Computed values

Within r²SCAN, orthorhombic Y2Rh5B4 (yttrium rhodium boride) (Fmmm) is found to have a R(450 nm) of 43 %, a R(550 nm) of 53 %, a R(633 nm) of 56 % and a R(650 nm) of 57 %.
WRh3 (Pmmn) was studied in r²SCAN, where its bandgap calculated with spin–orbit coupling (SOC) equals 0.00 eV.
Within r²SCAN, LiMg2Rh (Fm-3m) is found to have an average Bader volume per Li atom of 3.6 Å³, an average Bader volume per Mg atom of 7.1 Å³ and an average Bader volume per Rh atom of 46.0 Å³.
Within r²SCAN, tetragonal Sc4Zr5 intermetallic (I4/mmm) is found to have a distance between the nearest scandium and zirconium atoms of 3.16 angstrom and a NN Zr–Zr separation of 3.18 angstrom.
triclinic RbRuHCl6 (P-1) was studied in r2SCAN+rVV10, where its density of states effective mass for electrons equals 8.7 m₀, its effective density of states for electrons at room temperature equals 6.4e+20 cm^-3, its ΔE to next CB (same spin) equals 0.15 eV, its effective mass of holes equals 11 m₀, its density-of-states mass md* for holes equals 11 m₀ and its valence band effective density of states Nv at room temperature equals 9.1e+20 cm^-3.
Within r²SCAN, RbAlF4 (P4/mbm) is found to have a n(Rb 4p) per atom summed over filled states of 6.0, a Rb 4p-band center vs. VBM (occupied states) of -6.73 eV, a n(Al 3p) per atom summed over filled states of 0.5, an Al 3p-band center vs. VBM (occupied states) of -3.45 eV, a n(F 2p) per atom summed over filled states of 5.7 and a F 2p-band center vs. VBM (occupied states) of -1.67 eV.
KLi2VS4 (Ama2) was studied in r2SCAN+rVV10, where its E(VB) − E(VB−1) equals 0.55 eV.
trigonal Cs2LaNpSe4 (cesium lanthanum neptunium selenide) (P-3m1) was studied in r2SCAN+rVV10, where its electron band mass equals 0.47 m₀.
Within r²SCAN, LaZn2Ge2 (P4/nmm) is found to have an electronic density of states at the Fermi level N(EF) of 0.25 per eV per atom.
hexagonal La3BeTiS7 (lanthanum beryllium titanium sulfide) (P63) was studied in r2SCAN shifted to the HSE06 gap, where its long-wavelength index of refraction equals 2.66, its high-frequency dielectric constant equals 7.08, its real refractive index (589 nm) equals 2.23, its double refraction at long wavelengths equals 0.489, its birefringence at 589 nm equals 1.367 and its direct-transition absorption onset at α = 1 × 10⁴ cm⁻¹ equals 1.65 eV.
Within r²SCAN, antiperovskite Mn3IrN (Pm-3m) is found to have an absorption cross section per unit volume of a small sphere in water from 400 to 700 nm of 12 μm²/μm³ and an absorption cross section per unit volume of a small sphere in water from 700 to 1350 nm of 4.4 μm²/μm³.
Tm(SeO3)Cl (Pnma) was studied in r²SCAN, where its elastic shear modulus equals 24.8 GPa, its elastic modulus (E) equals 63.4 GPa, its ν equals 0.28, its D_calc equals 5.14 g/cm^3, its B equals 37.5 GPa and its Ranganathan–Ostoja-Starzewski anisotropy index equals 4.9.
tetragonal Zr2AuZn intermetallic (I4/mmm) was studied in r²SCAN, where its unsigned on-site spin magnetic moment (Zr, w/ SOC) equals 0.34 μ_B.
monoclinic Ca2UPuN4 (calcium uranium plutonium nitride) (P2/m) was studied in r²SCAN, where its bandgap calculated with spin–orbit coupling (SOC) equals 0.00 eV.
Within r2SCAN+U, triclinic NaCoCl4 (sodium cobalt chloride) (P-1) is found to have a volume per atom of 24.0 Å3/atom.
Within r2SCAN+SOC, triclinic Ag5Au3S4 (silver gold sulfide) (P1) is found to have a r2SCAN band gap with spin-orbit coupling of 0.81 eV.